Calculated properties

Compound  Symmetry  Functional  Result
orthorhombic Y5Ag2In4  Pbam, no. 55  r²SCAN  Bader partial charge averaged over Y sites 1.51 e; Bader partial charge averaged over Ag sites -1.43 e; Bader partial charge averaged over In sites -1.17 e
Pd8AlSi2  C2/m  r²SCAN  colour parameter L* 79; a* (CIELAB colour) 0.00; CIE b* 3; C* value in CIELAB color space 3
triclinic RbAlAs2O7  P-1, no. 2  r²SCAN  conduction-band effective mass 41° off the ac-plane normal 0.47 m_e; electron effective mass me* at 33° from the (001) normal 0.49 m_e; electron mass 47° off the a-axis 0.57 m_e
orthorhombic Sb2Te  Cmcm, no. 63  r²SCAN+rVV10  reflectance (λ = 450 nm) 87 %; reflectance (λ = 550 nm) 88 %; reflectance (λ = 633 nm) 89 %; reflectance (λ = 650 nm) 89 %
hexagonal Sr(SH)Br  P6_3mc, no. 186  r²SCAN+rVV10  ΔE(VB1–VB2) 0.00 eV
orthorhombic Ca2Ga2Sn2O9  Pbcn, no. 60  r²SCAN  electron effective mass 0.36 m_e
Ba2Bi3  Immm  r²SCAN+rVV10  elastic constant C44 14.3 GPa; elastic constant C55 24.8 GPa; elastic constant C66 17.4 GPa
monoclinic KNaCdO2  C2/c, no. 15  r²SCAN  heat of formation -1.32 eV per atom